Compound & Symmetry & System & Theory & Remark & Result \\
\hline
NiAl & Pm-3m, cubic & randomly distributed substitutional Al on Ni sites, defect-to-lattice-site ratio 11.8:100, corresponding to 24% of the nickel positions & LDA on PBEsol geometries & a cell changed shape, which a film might not allow & density of states at the Fermi level 0.30 states/(eV atom) \\
IrAl & Pm-3m, cubic & randomly distributed Al vacancies, defect-to-lattice-site ratio 6.1:100, corresponding to 12% of the aluminum positions & r2SCAN on PBEsol geometries & - & density of states at the Fermi level 0.22 states/(eV atom) \\
TiSi2 & Fddd, orthorhombic & isolated 0.64 nm thick (001) slab, a < b < c setting, 3 atomic planes & r2SCAN meta-GGA & - & density of states at the Fermi level 0.650 states/(eV atom) \\
Ir & Fm-3m, cubic & free-standing [100] NW (diameter 1.23 nm), 32 atoms in one repeat length & r2SCAN meta-GGA & - & density of states at the Fermi level 1.02 states/(eV atom) \\
amorphous W48Si12N40 (a-W48Si12N40) & - & melted and then quenched & DFT (PBEsol) & a learned potential made the glass & density of states at the Fermi level 0.40 states/(eV atom) \\
CoSi2 & Fm-3m, cubic & isolated 0.92 nm thick (111) slab, 9 atomic layers, Si termination top and bottom, bulk-truncated d_12(Si–Co) = 0.77 Å & RPBE on rescaled r2SCAN geometries & - & density of states at the Fermi level 0.849 states/(eV atom) \\
Ru & P63/mmc, hexagonal & isolated 0.68 nm thick (11-20) slab, number of atomic layers N = 5 & RPBE on rescaled r2SCAN geometries & functionals differ widely on its moments & density of states at the Fermi level 1.53 states/(eV atom) \\
TiN & Fm-3m & free-standing 0.64 nm thick (100) film, 3 atomic layers, with 5.6 Cl atoms/nm² adsorbed in an ordered layer on the top face & RPBE on rescaled r2SCAN geometries & - & density of states at the Fermi energy per conductor atom 0.352 states/(eV atom) \\
RhAl & Pm-3m, cubic & O atoms dispersed at random in the lattice interstices, c = 2.8/100 per lattice site & LDA on PBEsol geometries & - & density of states at the Fermi level 0.24 states/(eV atom) \\
CuAl2 & I4/mcm, tetragonal & isolated 0.99 nm thick (110) slab, 9-layer slab, Al-terminated on both sides, outermost Al–Al interlayer spacing 1.35 Å before relaxation, ordered O adlayer on the top surface at 4.9 atoms/nm² & r2SCAN meta-GGA & - & density of states at the Fermi energy per conductor atom 0.365 states/(eV atom) \\
NiSi & Pnma, orthorhombic & free-standing [100] NW (diameter 1.09 nm), 40 atoms per unit cell, composition Ni20Si20 & r2SCAN meta-GGA & partly reconstructed from the ideal cut & density of states at the Fermi level 0.316 states/(eV atom) \\
WC & P-6m2, hexagonal & free-standing [10-10] NW (diameter 0.65 nm), 16 atoms per unit cell, composition W8C8 & PBEsol on rescaled r2SCAN geometries & functionals differ widely on its moments & broadened density of states at the Fermi level (E_F in the band gap) 0.0097 states/(eV atom) \\